Simulation summary

DFT (PBEsol) gives pseudomorphic Zr on single-layer WS<sub>2</sub> (remark: the same calculation in r2SCAN+rVV10 missed its lab check on wetting) a formation energy per atom of monolayer 1 relative to the unstrained bulk metal (negative = wetting) of 0.97 eV, an energy per atom to add ML 2, referenced to strain-free bulk metal of -0.20 eV, an energy per atom to add ML 3, referenced to strain-free bulk metal of 0.01 eV, an excess surface energy of the monolayer-covered substrate over the bare substrate, bulk-metal reference of 1.81 J/m2 and a mean adatom binding energy in the first ML, gas-phase atom reference (positive = bound) of 5.82 eV. RPBE predicts that epitaxial Os strained to the in-plane lattice of Ni(111) (remark: the same calculation in r2SCAN+rVV10 missed its lab check on wetting; the program warned about an electronic state) has a formation energy per atom of monolayer 1 relative to the unstrained bulk metal (negative = wetting) of 0.85 eV, an excess surface energy of the monolayer-covered substrate over the bare substrate, bulk-metal reference of 2.50 J/m2 and a mean adatom binding energy in the first ML, gas-phase atom reference (positive = bound) of 6.74 eV. DFT (PBEsol) predicts that pseudomorphic Re on W(100) (remark: the same calculation in r2SCAN+rVV10 missed its lab check on wetting) has a formation energy per atom of monolayer 1 relative to the unstrained bulk metal (negative = wetting) of -0.33 eV, an energy per atom to add ML 2, referenced to strain-free bulk metal of 0.33 eV, an energy per atom to add ML 3, referenced to strain-free bulk metal of 0.20 eV, an excess surface energy of the monolayer-covered substrate over the bare substrate, bulk-metal reference of -0.53 J/m2, a mean adatom binding energy in the first ML, gas-phase atom reference (positive = bound) of 9.11 eV and an energy per film atom to move the first monolayer from on top of the substrate to just below its top layer of 0.33 eV. r2SCAN+rVV10 predicts that pseudomorphic Pt on Zn(0001) (remark: this method missed its lab check on wetting) has a formation energy per atom of monolayer 1 relative to the unstrained bulk metal (negative = wetting) of 0.07 eV, an energy per atom to add ML 2, referenced to strain-free bulk metal of 0.32 eV, an energy per atom to add ML 3, referenced to strain-free bulk metal of 0.10 eV, an excess surface energy of the monolayer-covered substrate over the bare substrate, bulk-metal reference of 0.19 J/m2, a mean adatom binding energy in the first ML, gas-phase atom reference (positive = bound) of 6.04 eV and an energy per film atom to move the first monolayer from on top of the substrate to just below its top layer of -0.41 eV.